Computed values

With DD-PBE0 on HSE06 geometries, we obtain for S on Si's site next to a vacancy of Si in diamond cubic Si (Fd-3m) (charge +1, spin 1/2, about Cs symmetry, nucleus: S with 3 Si at 2.31 to 2.32 Å, part of the defect, 4.03 Å from the atom with the most spin) a ³³S NQCC of 22.8 MHz and an atomic spin population (Voronoi partitioning) of 0.008 electrons.
Calculations on an interstitial Zn atom (Zn_i) in yttrium aluminum garnet (Y3Al5O12) with DD-RSH-CAM (remark: a lower state may be missing; a charge may not be stable; the host's gap may be too wide; this method missed its lab check) yield a trap level Et − Ev (+2/+1) of 6.75 eV, a trap depth Ec − Et (+2/+1) of 1.34 eV, a trap level Et − Ev (+1/0) of 6.88 eV and a trap depth Ec − Et (+1/0) of 1.21 eV.
Calculations on the gas-phase reaction W((CH3)3CN)2(N(CH3)2)2 → W((CH3)3CN)2(CH3NCH2) + HN(CH3)2 with ωB97M(2)//PBE0-D3(BJ) (remark: not checked against measurements; a species has a lower, rearranged form) yield a reaction enthalpy ΔrH at T = 298 K of 270.1 kJ mol⁻¹.
Calculations on a defect pair of O-site N and an O monovacancy (NO–VO) in α-Al2O3 (R-3c) (C1-symmetric defect with net charge +1) with RPBE at r²SCAN's lattice yield an average N–Al bond length over 3 bonds to the defect N of 1.857 Å.
With optB88-vdW//rev-vdW-DF2, we obtain for CCHCHCCHC(C)O_ads on rhodium (211) (remark: the same calculation in rev-vdW-DF2 missed its lab check) a formation energy (gas-phase references: CH4, H2O, H2) of 7.63 eV.
With HSE06 on r²SCAN geometries, we obtain for an O atom (bonded to 2 Ga and 1 Zn; 3.46 Å from the defect) at an O vacancy holding one H (charge +1; as H on metal; the missing O was bonded to 1 In and 2 Zn; nearest metals Zn at 1.8 Å, In at 2.2 Å, Zn at 2.9 Å, Ga at 3.1 Å and Ga at 3.2 Å) in InGaZnO4 in a low-density amorphous state at 5.24 g/cm³ (remark: such values missed their lab check; a learned potential made the glass) a ¹⁷O quadrupolar coupling constant C_Q of 6.27 MHz.
Calculations on a neutral P atom on Si's site in clean Si(001)-2×1 with its top two layers of Ge (lateral cell area of 2.36 nm²) with HSE06-D3(BJ)//r²SCAN+rVV10 (remark: r2SCAN+rVV10 missed its lab check; its electronic state is in doubt; may include the trapping of the dopant's carrier) yield an E_seg(9→3), inter-row site, negative = favourable of -0.15 eV, a layer-9-to-layer-3 segregation energy, beneath-dimer-row position, negative values favour segregation of -0.61 eV, an E(layer 4, between dimer rows) − E(layer 9) of -0.18 eV, a ΔE(9→4) under a dimer row, negative when favorable of -0.43 eV and a sixth-layer segregation energy, referenced to the ninth layer, negative if favourable of -0.19 eV.
With r²SCAN, we obtain for F on O's site in amorphous In-Ga-Zn oxide (In:Ga:Zn = 2:3:1) (charge +1, as a fluoride ion, with F bonded to Ga at 1.90 Å, In at 2.33 Å) (remark: a learned potential made the glass) a highest harmonic frequency from a partial Hessian of the defect atoms only of 409 cm^-1 and a Bader charge of that F of -0.80 e.